Simulation summary

compound; theory; remark; result
orthorhombic RuAs₂(010) with a cubic HfO₂(111) overlayer; r2SCAN+rVV10; -; "ideal work of separation (W_sep) 0.75 J/m²; closest atomic contact across the interface 2.25 Å; interface dipole Δ 0.04 eV"
TiRu on β-Ga2O3(100); r2SCAN with HSE06 band edges; this method failed its lab check; "n-SBH -0.01 eV; p-SBH 4.19 eV"
largely disordered Pb₃Be/a-ZrO₂ stack, with 7 interfacial O atoms per nm²; r2SCAN with HSE06 band edges; "a learned potential made the glass; doubtful"; p-SBH 3.386 eV
monoclinic Ba₂Bi₂O₅(100) with an orthorhombic V₃B₄(001) overlayer; r2SCAN+rVV10; this method failed a lab check: work of separation; ideal work of separation (W_sep) 1.82 J/m²
La₀.₅Y₀.₅ScO₃/PbSn₀.₅Ti₀.₅O₃ heterojunction on PbSn₀.₅Ti₀.₅O₃(001); a dielectric-dependent hybrid+SOC; -; "E_v(La₀.₅Y₀.₅ScO₃) - E_v(PbSn₀.₅Ti₀.₅O₃) -0.815 eV; theoretical energy gap of La₀.₅Y₀.₅ScO₃ 6.299 eV; theoretical energy gap of PbSn₀.₅Ti₀.₅O₃ 3.298 eV"
Cr(110) bonded to monazite-type LaPO₄(001); r2SCAN+rVV10 with HSE06 band edges; -; n-SBH 2.83 eV
largely disordered Hf₃La/a-HfO₂ stack, with 4.5 interfacial O atoms per nm²; r²SCAN; a learned potential made the glass; Φ_m of the separated electrode 3.049 eV
I4/mmm Pa(110) on R-3 CrI3(0001); r2SCAN+rVV10; -; "closest atomic contact across the interface 3.12 Å; interface dipole Δ -1.63 eV"
tetragonal LaCuOS(001)/rhombohedral ZnPtF₆(112̄0); r2SCAN+rVV10 with HSE06 band edges; -; "E_v(LaCuOS) - E_v(ZnPtF₆) 2.75 eV; E_c(LaCuOS) - E_c(ZnPtF₆) 1.34 eV"
interface between Tb and Ga₂AsP(001); r2SCAN with HSE06 band edges; "this method failed a lab check: a barrier's change between two contacts on one III–V crystal; this method failed a lab check: a barrier's change between two nitrides or other such compounds on Si or Ge; 4f levels left out"; "n-SBH 0.56 eV; p-SBH 1.24 eV"
B2 TbZn(110) with a monoclinic TaSb₂(201̄) overlayer; r2SCAN+rVV10; -; "ideal work of separation (W_sep) 2.19 J/m²; closest atomic contact across the interface 2.88 Å; work function of TaSb₂ minus that of TbZn 1.22 eV"
interface between YIn and Si(100); r²SCAN; -; specific interface energy γ_i -0.01 J/m²